Calculated properties

crystal	symmetry	case	method	remark	result
AlN	P63mc	(0001) I1 intrinsic stacking fault, hole concentration 2×10²⁰ cm⁻³	HSE06 on r²SCAN geometries	not checked against measurements	planar fault energy 115 mJ/m²
(111) ISF in fcc Cu0.25Pd0.75 solid solution with random site occupancy	-	local composition same as the bulk alloy (unsegregated)	r²SCAN	this method missed its lab check	excess energy of the fault per unit area 121 mJ/m²
SiC	F-43m	coherent twin interface on the (111) plane, rotation twin, stretched equally by 2% along both in-plane directions	r²SCAN	not checked against measurements	planar fault energy 10.3 mJ/m²
V	Im-3m	coherent twin interface on the (112) plane, with in-plane displacement from the ideal configuration, biaxial strain ε_∥ = +2%	LDA on r²SCAN geometries	not checked against measurements	planar fault energy 232 mJ/m²
GaN	P63mc	(10-10) IDB*, stretched by 3% perpendicular to the plane, with the work term for that constant stress included	LDA on r²SCAN geometries	not checked against measurements	planar fault energy 297 mJ/m²
BAs	F-43m	(111) ISF, n-type, carrier concentration 10×10²⁰ cm⁻³	LDA on r²SCAN geometries	not checked against measurements	planar fault energy 48.0 mJ/m²
Au	Fm-3m	extrinsic (extra-plane) stacking fault on (111)	LDA on r²SCAN geometries	not checked against measurements	planar fault energy 34.0 mJ/m²
InP	F-43m	intrinsic stacking fault on (111), under 3% tensile strain along the plane's normal, counting the work against that constant stress	HSE06 on r²SCAN geometries	not checked against measurements	planar fault energy 13.2 mJ/m²
AlSb	F-43m	(111) ISF, normal strain of −3% across the plane (negative = compressive), σ_⊥ held at the resulting value and its work included	PBEsol on r²SCAN geometries	not checked against measurements	planar fault energy 33.7 mJ/m²
GaAs	F-43m	(111) ISF, supercell of reduced length	r²SCAN	this method missed its lab check on alloys	planar fault energy 51.5 mJ/m²
InN	P63mc	Holt-type inversion domain boundary on (10-10), laterally displaced from the ideal structure	r²SCAN	not checked against measurements	planar fault energy 2302 mJ/m²
Pd	Fm-3m	intrinsic stacking fault on (111)	LDA on r²SCAN geometries	-	planar fault energy 182 mJ/m²
C	Fd-3m	coherent twin interface on the (111) plane, hole concentration 2×10²⁰ cm⁻³	r²SCAN	not checked against measurements	planar fault energy 122 mJ/m²
InAs	F-43m	coherent twin interface on the (111) plane, twinned by rotation, not reflection, normal strain −3%, stress held constant and its work counted	PBEsol on r²SCAN geometries	not checked against measurements	planar fault energy 19.3 mJ/m²
Ag	Fm-3m	(111) ISF, 2% biaxial compressive strain in the plane	PBEsol on r²SCAN geometries	not checked against measurements	planar fault energy 19.6 mJ/m²
GaP	F-43m	APB on (110), after in-plane rigid-body translation from the ideal structure, free electron concentration 10×10²⁰ cm⁻³	LDA on r²SCAN geometries	not checked against measurements	planar fault energy 469 mJ/m²